DFT results

compound, symmetry, system, method, result
cubic Cd₃SrO₄, Pm3̄m, on the lattice of SrEu3O4, PET-OMat-S (machine-learned potential), Voigt–Reuss–Hill shear modulus 29.26 GPa; polycrystalline Young's modulus (Hill) 74.74 GPa; C11 74.35 GPa; C12 46.67 GPa; C44 48.03 GPa; Voigt-Reuss-Hill Poisson ratio ν_VRH 0.277
monoclinic Al₃GaSe₆, Cm, -, SevenNet-0 (machine-learned potential), Voigt–Reuss–Hill shear modulus 22.41 GPa; polycrystalline Young's modulus (Hill) 58.93 GPa; Voigt-Reuss-Hill Poisson ratio ν_VRH 0.315; polycrystalline P-wave velocity 4.278 km s⁻¹; vt (polycrystal) 2.224 km s⁻¹; θD from elastic constants 261.0 K